First-principles data

YScV2O8 in I-4m2 by r2SCAN+U -> κL along a at 300 K (BTE, r2SCAN+U) 2.69 W/mK, κ_lat,b (300 K, BTE, r²SCAN+U) 2.69 W/mK, c-axis lattice thermal conductivity at 300 K from the Boltzmann transport equation with r2SCAN+U 3.17 W/mK, r2SCAN+U Boltzmann-transport lattice thermal conductivity κl along the highest-κ direction at 300 K 3.17 W/mK, phonon mean free path at 50% cumulative lattice thermal conductivity at 300 K (BTE, r2SCAN+U) 4.9 nm, directionally averaged isotopically pure lattice thermal conductivity κ_lat at 300 K from the Boltzmann transport equation with r²SCAN+U 2.85 W/mK
double perovskite La2MnTiO6 by r2SCAN+U (remark: without scattering by spins) -> κL along a at 300 K (BTE, r2SCAN+U) 3.75 W/mK, κ_lat,b (300 K, BTE, r²SCAN+U) 2.82 W/mK, c-axis lattice thermal conductivity at 300 K from the Boltzmann transport equation with r2SCAN+U 3.85 W/mK, r2SCAN+U Boltzmann-transport lattice thermal conductivity κl along the highest-κ direction at 300 K 3.86 W/mK, directionally averaged isotopically pure lattice thermal conductivity κ_lat at 300 K from the Boltzmann transport equation with r²SCAN+U 3.44 W/mK
Mo2Si4O7(PO4)4 in P-1 by r2SCAN+U (remark: without scattering by spins) -> κL along a at 300 K (BTE, r2SCAN+U) 2.92 W/mK, κ_lat,b (300 K, BTE, r²SCAN+U) 1.30 W/mK, c-axis lattice thermal conductivity at 300 K from the Boltzmann transport equation with r2SCAN+U 1.66 W/mK, r2SCAN+U Boltzmann-transport lattice thermal conductivity κl along the highest-κ direction at 300 K 2.93 W/mK, directionally averaged isotopically pure lattice thermal conductivity κ_lat at 300 K from the Boltzmann transport equation with r²SCAN+U 1.90 W/mK
CuMoO4-III in P-1 by r2SCAN+U (remark: without scattering by spins) -> κL along a at 300 K (BTE, r2SCAN+U) 5.05 W/mK, κ_lat,b (300 K, BTE, r²SCAN+U) 6.75 W/mK, c-axis lattice thermal conductivity at 300 K from the Boltzmann transport equation with r2SCAN+U 4.65 W/mK, r2SCAN+U Boltzmann-transport lattice thermal conductivity κl along the highest-κ direction at 300 K 8.27 W/mK, directionally averaged isotopically pure lattice thermal conductivity κ_lat at 300 K from the Boltzmann transport equation with r²SCAN+U 5.81 W/mK
Ba2CaCoV2F14 in C2/c by r2SCAN+U (remark: without scattering by spins) -> κL along a at 300 K (BTE, r2SCAN+U) 1.07 W/mK, κ_lat,b (300 K, BTE, r²SCAN+U) 1.44 W/mK, c-axis lattice thermal conductivity at 300 K from the Boltzmann transport equation with r2SCAN+U 1.25 W/mK, r2SCAN+U Boltzmann-transport lattice thermal conductivity κl along the highest-κ direction at 300 K 1.44 W/mK, directionally averaged isotopically pure lattice thermal conductivity κ_lat at 300 K from the Boltzmann transport equation with r²SCAN+U 1.26 W/mK
Ni2Te3O8 in C2/c by r2SCAN+U (remark: without scattering by spins) -> κL along a at 300 K (BTE, r2SCAN+U) 3.57 W/mK, κ_lat,b (300 K, BTE, r²SCAN+U) 3.43 W/mK, c-axis lattice thermal conductivity at 300 K from the Boltzmann transport equation with r2SCAN+U 4.14 W/mK, r2SCAN+U Boltzmann-transport lattice thermal conductivity κl along the highest-κ direction at 300 K 4.27 W/mK, directionally averaged isotopically pure lattice thermal conductivity κ_lat at 300 K from the Boltzmann transport equation with r²SCAN+U 3.70 W/mK
AgCrO4 in P-1 by r2SCAN+U (remark: without scattering by spins) -> κL along a at 300 K (BTE, r2SCAN+U) 2.06 W/mK, κ_lat,b (300 K, BTE, r²SCAN+U) 2.00 W/mK, c-axis lattice thermal conductivity at 300 K from the Boltzmann transport equation with r2SCAN+U 1.93 W/mK, r2SCAN+U Boltzmann-transport lattice thermal conductivity κl along the highest-κ direction at 300 K 3.61 W/mK, directionally averaged isotopically pure lattice thermal conductivity κ_lat at 300 K from the Boltzmann transport equation with r²SCAN+U 2.41 W/mK
α-quartz BeF2 in P3121 by r2SCAN+U -> κL along a at 300 K (BTE, r2SCAN+U) 2.36 W/mK, κ_lat,b (300 K, BTE, r²SCAN+U) 2.36 W/mK, c-axis lattice thermal conductivity at 300 K from the Boltzmann transport equation with r2SCAN+U 3.57 W/mK, r2SCAN+U Boltzmann-transport lattice thermal conductivity κl along the highest-κ direction at 300 K 3.57 W/mK, phonon mean free path at 50% cumulative lattice thermal conductivity at 300 K (BTE, r2SCAN+U) 2.4 nm, directionally averaged isotopically pure lattice thermal conductivity κ_lat at 300 K from the Boltzmann transport equation with r²SCAN+U 2.77 W/mK
MnO2 in P-31m by r2SCAN+U (remark: without scattering by spins) -> κL along a at 300 K (BTE, r2SCAN+U) 37.86 W/mK, κ_lat,b (300 K, BTE, r²SCAN+U) 37.86 W/mK, c-axis lattice thermal conductivity at 300 K from the Boltzmann transport equation with r2SCAN+U 37.54 W/mK, r2SCAN+U Boltzmann-transport lattice thermal conductivity κl along the highest-κ direction at 300 K 37.86 W/mK, directionally averaged isotopically pure lattice thermal conductivity κ_lat at 300 K from the Boltzmann transport equation with r²SCAN+U 37.81 W/mK [lab value: MnO2 (α, I4/m): thermal conductivity = 0.65 W/(m K) (300 K, n-type, hydrothermally synthesized sample)]
PbCuAsO4 in P-1 by r2SCAN+U -> κL along a at 300 K (BTE, r2SCAN+U) 1.88 W/mK, κ_lat,b (300 K, BTE, r²SCAN+U) 1.51 W/mK, c-axis lattice thermal conductivity at 300 K from the Boltzmann transport equation with r2SCAN+U 1.74 W/mK, r2SCAN+U Boltzmann-transport lattice thermal conductivity κl along the highest-κ direction at 300 K 2.47 W/mK, phonon mean free path at 50% cumulative lattice thermal conductivity at 300 K (BTE, r2SCAN+U) 22.1 nm, directionally averaged isotopically pure lattice thermal conductivity κ_lat at 300 K from the Boltzmann transport equation with r²SCAN+U 1.67 W/mK
LiV4O5F7 in P1 by r2SCAN+U (remark: without scattering by spins) -> κL along a at 300 K (BTE, r2SCAN+U) 4.16 W/mK, κ_lat,b (300 K, BTE, r²SCAN+U) 4.89 W/mK, c-axis lattice thermal conductivity at 300 K from the Boltzmann transport equation with r2SCAN+U 3.90 W/mK, r2SCAN+U Boltzmann-transport lattice thermal conductivity κl along the highest-κ direction at 300 K 4.99 W/mK, directionally averaged isotopically pure lattice thermal conductivity κ_lat at 300 K from the Boltzmann transport equation with r²SCAN+U 4.31 W/mK
Tl2Cu3(SeO3)6 in P-1 by r2SCAN+U (remark: without scattering by spins) -> κL along a at 300 K (BTE, r2SCAN+U) 1.99 W/mK, κ_lat,b (300 K, BTE, r²SCAN+U) 1.09 W/mK, c-axis lattice thermal conductivity at 300 K from the Boltzmann transport equation with r2SCAN+U 0.99 W/mK, r2SCAN+U Boltzmann-transport lattice thermal conductivity κl along the highest-κ direction at 300 K 2.09 W/mK, directionally averaged isotopically pure lattice thermal conductivity κ_lat at 300 K from the Boltzmann transport equation with r²SCAN+U 1.34 W/mK